Simulation summary

* PdNa2O3 (C2/m): MACE-MPA-0 (machine-learned potential) lowest optical-branch frequency at the BZ center (negative for an imaginary mode) 116.7 1/cm
* Al4Pt5Mg (P4/mmm): GGA-PBEsol lowest optical-branch frequency at the BZ center (negative for an imaginary mode) 42.98 1/cm